| Formula | Symmetry | System | Method | Remark | ΔE relative to the P3m1 ordered structure (12% unlike pairs) [meV/atom] |
|---|---|---|---|---|---|
| TaMoCN | P3m1 | P3m1-type order, 19% pairs of dissimilar atoms | vdW-DF2 | doubtful: it includes the strain energy of another functional's geometry | 6.511 |